We ran r2SCAN, with independent particles on ThPt2 (space group I4/mmm, tetragonal) and found that its Im(ñ) of the film at 365 nm is 3.35 and its refractive index n of the film at 365 nm is 2.97.
We ran r2SCAN+rVV10 on BaHfS3 (space group P6_3/mmc, hexagonal) and found that its V/N is 25.0 Å^3/atom.
When the (011) surface of YSc2Te (space group Cmcm) is calculated with r2SCAN+rVV10, the vacuum work function is 3.64 eV.
We ran HSE on Cu2ZnSiSe2S2 (space group P1) and found that its theoretical smallest direct gap is 2.40 eV.
We ran r2SCAN's bands fitted to HSE06's (with spin-orbit coupling) on CaGeSe2 (space group R-3m, rhombohedral) (temperature: 900, bands: hse06, carriers: holes, doping: 19) and found that its E_CBM − E_VBM of the bands used (HSE06+SOC) is 1.91 eV.
When half-Heusler ScPtBi is calculated with HSE06, intrinsic part, bands filled at 300 K, the spin Hall conductivity σ_SH from the HSE06 hybrid functional is 17 ħ/e S/cm and the SHC for spin along the spin-current direction (HSE06) is 0 ħ/e S/cm.
When Dy3GaTe2 (space group C2/m, monoclinic) (temperature: 300) is calculated with r²SCAN, the 4-phonon to total scattering rate ratio τ_4ph⁻¹/τ_tot⁻¹ for heat-carrying modes at 300 K (r2SCAN) is 9.6 % and the Λ_50 at 300 K (phonon BTE, r2SCAN) is 34.8 nm.
We ran r2SCAN+rVV10 on Cu2CdSnTe3Se (space group Cm, monoclinic) and found that its net magnetic moment μ is 0.00 μB per atom.
We ran a photodiode's simulation (drift-diffusion, with HSE06's gap and AMSET on r2SCAN's bands) on cubic Ag2MoO4 and found that its product of 3 dB bandwidth and QE is 0.00 GHz and its QE at 355 nm is 0.00 %.
We ran r2SCAN+rVV10 on Rb2NaTmCl6 (space group Fm-3m, cubic) and found that its E_f is -2.48 eV atom⁻¹.
We ran r²SCAN on Sr2OTe (space group P4/nmm, tetragonal) and found that its shear modulus μ is 19 GPa and its modulus of elasticity in tension is 51 GPa.
We ran r²SCAN on a (001)-oriented Bi2Al4O9 surface (space group Pbam, orthorhombic) and found that its surface energy σ is 0.89 J/m².
When SmBiO4 (space group I4_1/a, tetragonal) is calculated with HSE, the V/N is 13.8 Å^3/atom.
We ran phonons alone in PBEsol, at 300 K on Li4Sn (space group R-3m) and found that its electron mean free path at 300 K is 7.9 nm.
We ran GGA-PBEsol on Fe4Ni5 (space group I4/mmm, tetragonal) and found that its mean spin polarisation of the phonon-limited current is 98 %, its largest phonon-limited transport spin polarisation along any direction is 98 %, its magnitude of the mean phonon-limited current spin polarization is 98 % and its minimum eigenvalue of the electron-phonon resistivity tensor ρ_e-ph at 300 K is 2.64 μΩ cm.
We ran HSE on MgSnO3 (space group R3c, rhombohedral) (temperature: 300) and found that its highest principal lattice thermal conductivity at 300 K from the Peierls–Boltzmann equation with the HSE06 hybrid functional is 19.30 W/mK, its average lattice thermal conductivity without isotope scattering at 300 K from the Boltzmann transport equation using HSE06 is 17.34 W/mK, its four-phonon scattering rate normalized to the total rate for heat-carrying phonons at 300 K (BTE at the HSE06 level) is 2.9 %, its mean free path above which phonons carry half of the heat at 300 K (Boltzmann transport, HSE06) is 82.7 nm, its HSE06 lattice thermal conductivity in the a direction at 300 K from the phonon BTE is 15.71 W/mK and its b-axis lattice thermal conductivity at 300 K (HSE06, phonon BTE) is 15.71 W/mK. Experimentally, MgSnO3 (phase not stated) has a thermal conductivity of 0.0761 W/(cm K) (317.3 K, bulk density 5.18 g/cm3, water absorption 0.26%).